DFT results

formula & symmetry & case & functional & remark & surface energy per unit area [J/m²] & experiment \\
\hline
monoclinic PdSb2(001) slab & No. 15 & thickness t = 12.0 Å & GGA-PBEsol & - & 0.79 & - \\
L10 NiCu(110) slab & - & thickness t = 5.2 Å & MACE-MPA-0 (machine-learned potential) & - & 1.77 & - \\
B32 LiAl(110) slab & - & thickness t = 6.7 Å & GGA-PBEsol & - & 0.82 & - \\
hexagonal Re(0001) slab & No. 194 & thickness t = 6.7 Å & GGA-PBE & - & 2.91 & - \\
dhcp Co & P63/mmc & (0001) surface, 13.9 Å film & GGA-PBEsol & - & 2.46 & Co (Fm-3m): mean surface energy = 1.95 J/m² (solid at melting point) \\
rhombohedral Rh2O3(0001) slab & No. 167 & thickness t = 4.7 Å & GGA-PBE & - & 1.11 & - \\
Zr5C2N3 & C2/m & (100) surface, 10.9 Å film & GGA-PBEsol & - & 2.11 & - \\
NbSiC2 & P63mc & (10-10) surface, 11.0 Å film & LDA & - & 1.75 & - \\
PdNiSi2 & Pmn21 & (100) surface, 8.5 Å film & GGA-PBEsol & - & 1.81 & - \\
ThWB4 & Cmmm & (010) surface, 4.8 Å film & r²SCAN & - & 2.53 & - \\
LaMnSi2 & Cmcm & (001) surface, 6.0 Å film & GGA-PBEsol & - & 1.54 & - \\
rhombohedral YAlO3(11-20) slab & No. 167 & thickness t = 5.3 Å & GGA-PBE & doubtful: it includes the strain energy of another functional's geometry & 1.18 & - \\